Within PET-OMat-S (machine-learned potential), tetragonal CaGaZn3 (space group I4mm) is found to have an elastic constant C44 of 22.20 GPa, a Poisson's ratio (Hill average) of 0.341, a longitudinal speed of sound in a polycrystal of 3.966 km/s, a transverse speed of sound in a polycrystal of 1.950 km/s and an elastic Debye temperature of 242.3 K.
cubic Ag3Pt (space group Pm-3m) ((111) in-plane biaxial strain of +2%, no out-of-plane cell relaxation) was studied in DFT-PBEsol, where its density of states within about 0.2 eV of the Fermi level equals 0.328 states/eV per atom, its mean Fermi velocity equals 8.566 10⁵ m/s, its energy relative to the unstrained cell equals 12.65 meV/atom and its mean in-plane stress, positive in tension equals 6.023 GPa.
Within hybrid DFT (HSE06), chalcopyrite copper gallium telluride is found to have a formation energy of -0.43 eV/atom. Experiment gives it a formation enthalpy of -168.2 kJ/mol.
Within DFT (r2SCAN), orthorhombic ordered AlP0.25As0.75 (space group Pmm2) is found to have a mean electron effective mass of 0.31 m_e.
VInBiF6 (space group P3) was studied in DFT-PBEsol (remark: doubtful: two programs disagree under PBEsol), where its volume equals 16.8 Å³/atom.
Within DFT (r2SCAN), trigonal Al6As5P (space group P3m1) is found to have a mean electron effective mass of 0.39 m_e.
rhombohedral Bi2CaO6Zr (space group R-3) was studied in DFT-PBEsol, where its formation energy equals -2.26 eV/atom.
Within DFT-PBEsol, tetragonal AlGa2Ir3 (space group P4/mmm) is found to have a density of states within about 0.2 eV of the Fermi level of 0.379 states/eV per atom, a shear modulus (Hill average) of 74.14 GPa, a Young's modulus (Hill average) of 202.0 GPa, an elastic constant C11 of 322.1 GPa, an elastic constant C12 of 202.7 GPa and an elastic constant C13 of 211.2 GPa.